Simulation summary

Within PBEsol on HSE06 geometries, an O vacancy (charge 0; 5.7 Å into the amorphous HfSiO4 from the interface; nearest its centre are Si at 1.2 Å, Si at 1.3 Å and O at 2.2 Å) in a stack of HfSiO4 on Si(001) (remark: atoms' shifts narrowly missed their lab check; one small model of the interface) is found to have an initial-state Hf 4f binding-energy shift caused by the defect (one atom 3.7 Å from the defect's centre) of 0.08 eV, an initial-state Hf 4f binding-energy shift caused by the defect (one atom 3.8 Å from the defect's centre) of 0.02 eV, an initial-state O 1s binding-energy shift caused by the defect (one atom 4.0 Å from the defect's centre) of -0.03 eV and an initial-state Hf 4f binding-energy shift caused by the defect (one atom 4.0 Å from the defect's centre) of 0.01 eV.